Calculations on a (10-10)-oriented surface of hexagonal UCuGa in P63/mmc (15.8 Å film) with DFT-PBEsol yield a surface formation energy of 1.73 J/m^2. With hybrid DFT (HSE06), we obtain for a (101)-oriented surface of tetragonal Nb4CrSi3 in I4/mcm (8.8 Å film) a theoretical bandgap of 0.00 eV. With DFT (r2SCAN), we obtain for a (101)-oriented surface of tetragonal Y5Au4Al in P4/mmm (3.5 Å film) a surface formation energy of 1.36 J/m^2. With HISS, we obtain for a (110)-oriented surface of orthorhombic Rb2PdF3Br in Amm2 (5.4 Å film) (remark: doubtful: the cells may differ in a second way, such as a distortion that only some of them made, so their differences needn't come from the stated change) an electron affinity χ of 2.40 eV.